Calculated properties

formula & system & functional & remark & result \\
\hline
amorphous Al$_{0.9}$Nb$_{0.1}$O$_{1.6}$ on top of gallium nitride & - & dielectric-dependent PBE0 & a learned potential made the glass & calculated dielectric film band gap (E$_{g}$) 6.923 eV \\
trigonal Ag$_{2}$BaS$_{2}$ (0001) with a corundum-type Mg$_{4}$Nb$_{2}$O$_{9}$ (0001) overlayer & - & r2SCAN+rVV10 with HSE06 band edges & - & hole barrier from Mg$_{4}$Nb$_{2}$O$_{9}$ into Ag$_{2}$BaS$_{2}$ -1.14 eV; electron barrier from Ag$_{2}$BaS$_{2}$ into Mg$_{4}$Nb$_{2}$O$_{9}$ 2.12 eV \\
B_Si at the GaP/Si(001) heterointerface & areal density 1.69 × 10¹⁴ cm⁻² & hybrid DFT (HSE06) & - & ΔE$_{seg}$ (bulk Si → interface) -0.26 eV \\
body-centered tetragonal indium (001) on top of defect chalcopyrite zinc indium selenide (100) & - & r2SCAN+rVV10 & this method failed a lab check: work of separation & ideal work of separation (W$_{sep}$) 0.57 J m-2 \\